DFT results

r2SCAN ΔSCF on r2SCAN+rVV10 geometries gives a surface Zr atom (bonded to 6 O, and to O of the adsorbate; 1.3 Å below the adsorbate-free surface's top heavy atom) beside intact adsorbed EtCOOH on bare monoclinic ZrO2(-111) (coverage 0.75 per nm²) (remark: its lab check passed, but had no case like this; at best metastable, as a reacted form is lower; a bond of the surface opens; less sure for a transition metal in a compound) a Zr 3d5/2 binding energy shift relative to the substrate peak of 0.09 eV, a Zr 3d5/2 initial-state shift vs. the substrate line of -0.03 eV and a final-state contribution to the Zr 3d5/2 core-level shift relative to the substrate peak of 0.12 eV.